According to DFT-HSE06, the W_i defect in monoclinic HfO2 (charge +1, spin 1/2, about C1 symmetry, nucleus: W with 6 O at 2.09 to 2.21 Å and 4 Hf at 2.59 to 2.84 Å, part of the defect and with the most spin) (remark: transition-metal guests' couplings missed their lab check; the orbital term is left out, and may be large; the isotropic part lacks core polarization; in a test radical the isotropic part was over 25% off the all-electron value) has an axial part b of the tungsten-183 hyperfine interaction (A∥ = a_iso + 2b) of 13.3 MHz.